## hexagonal Ti₂MoS₄Se₂ [P-6m2], on the lattice of W2MoS4Se2
rVV10 results
average distance from each atom to its closest neighbor: 2.471 Å
average nearest-neighbor distance at the 6-coordinate Ti site: 2.432 Å

## tetragonal barium metatantalate (BaTa₂O₆) [P4/mmm], on the lattice of SrTa2O6
hybrid DFT (HSE06) results
average distance from each atom to its closest neighbor: 2.041 Å
average nearest-neighbor distance at the 12-coordinate Ba site: 2.759 Å

## fluorite-type cobalt disilicide, -3% uniaxial strain along [111], other dimensions held
DFT (r2SCAN) results
average distance from each atom to its closest neighbor: 2.260 Å
shortest Si–neighbor distance in the first coordination shell: 2.260 Å
maximum first-shell bond length around silicon: 2.285 Å

## rhombohedral AgGeP [R3m], on the lattice of NaGeP
DFT (r2SCAN) results
average distance from each atom to its closest neighbor: 2.602 Å
average nearest-neighbor distance at the 14-coordinate Ag site: 3.364 Å

## rhombohedral CdPb₃S₃Se [R3m], on the lattice of MgPb3S3Se
hybrid DFT (HSE06) results
average distance from each atom to its closest neighbor: 2.891 Å
average nearest-neighbor distance at the 6-coordinate Cd site: 2.773 Å

## LaNiRuSi2 [I-4m2], on the lattice of LaNiRuGe2
DFT (r2SCAN) results
average distance from each atom to its closest neighbor: 2.552 Å
average nearest-neighbor distance at the 4-coordinate Si site: 2.375 Å

## hexagonal Fr₆Se₂IBr [P-6m2], +2% biaxial strain in the (0001) plane, other dimensions held
DFT (r2SCAN) results
average distance from each atom to its closest neighbor: 3.651 Å
shortest Br–neighbor distance in the first coordination shell: 4.436 Å
maximum first-shell bond length around bromine: 4.436 Å

## Ba2SeH2 [I4/mmm], +1% biaxial strain in the (100) plane, other dimensions held
hybrid DFT (HSE06) results
average distance from each atom to its closest neighbor: 2.821 Å
shortest Ba–neighbor distance in the first coordination shell: 2.646 Å
maximum first-shell bond length around barium: 2.655 Å

## tetragonal CsNaOsO₄ [I-4], -1.5% biaxial strain in the (100) plane, other dimensions held
DFT (r2SCAN) results
average distance from each atom to its closest neighbor: 2.046 Å
shortest Na–neighbor distance in the first coordination shell: 2.303 Å
maximum first-shell bond length around sodium: 2.316 Å

## trigonal InAlPAs [P3m1], +1.5% shear strain between [1-100] and [0001]
DFT (r2SCAN) results
average distance from each atom to its closest neighbor: 2.458 Å
shortest In–neighbor distance in the first coordination shell: 2.526 Å
maximum first-shell bond length around indium: 2.644 Å

## Ta3Mo3Sb2 [R32], on the lattice of V3Mo3Sb2
DFT (r2SCAN) results
average distance from each atom to its closest neighbor: 2.565 Å
average nearest-neighbor distance at the 14-coordinate Ta site: 2.902 Å

## cubic Hf₃ZrCN₃ [Pm-3m], +1.6% biaxial strain in the (110) plane, other dimensions held
DFT (r2SCAN) results
average distance from each atom to its closest neighbor: 2.303 Å
shortest Hf–neighbor distance in the first coordination shell: 2.303 Å
maximum first-shell bond length around hafnium: 2.321 Å